DFT results

r2SCAN with HSE06's shift predicts that Si–As–Te–Se glass (16 at.% Si, 5 at.% As, 56 at.% Te and 23 at.% Se) (remark: a learned potential made the glass; this method failed a lab check: Tauc gap, between like materials) has a calculated Tauc gap energy E$_T$ of 0.931 eV. r2SCAN+U with HSE06's shift gives amorphous Si66Al16La9Mg9 oxynitride with 26% N (remark: a learned potential made the glass) a calculated Tauc gap energy E$_T$ of 5.356 eV and a refractive index at a wavelength of 633 nm of 1.727. r2SCAN with HSE06's shift predicts that Sb–Se glass (16 at.% Sb and 84 at.% Se) has a calculated Tauc gap energy E$_T$ of 1.463 eV and a refractive index at a wavelength of 1550 nm of 2.820. r2SCAN with HSE06's shift gives As–Te glass (38 at.% As and 62 at.% Te) a calculated Tauc gap energy E$_T$ of 0.770 eV and a refractive index at a wavelength of 1550 nm of 4.157. r2SCAN with HSE06's shift predicts that In–Se glass (13 at.% In and 87 at.% Se) has a calculated Tauc gap energy E$_T$ of 1.508 eV and a refractive index at a wavelength of 1550 nm of 2.683. r2SCAN with HSE06's shift gives bismuth niobium oxide glass (Nb/(Bi+Nb) = 0.3) (remark: a learned potential made the glass) a calculated Tauc gap energy E$_T$ of 3.498 eV and a refractive index at a wavelength of 633 nm of 2.360. r2SCAN with HSE06's shift gives Ga–Sb–Se glass (24 at.% Ga, 12 at.% Sb and 64 at.% Se) a calculated Tauc gap energy E$_T$ of 1.644 eV and a refractive index at a wavelength of 1550 nm of 2.765. r2SCAN+U with HSE06's shift gives silicon lanthanum phosphorus oxide glass (La/(Si+La+P) = 0.28, P/(Si+La+P) = 0.18) (remark: a learned potential made the glass) a calculated Tauc gap energy E$_T$ of 6.607 eV and a refractive index at a wavelength of 633 nm of 1.643. r2SCAN with HSE06's shift gives As–Te glass (24 at.% As and 76 at.% Te) a calculated Tauc gap energy E$_T$ of 0.815 eV and a refractive index at a wavelength of 1550 nm of 4.102.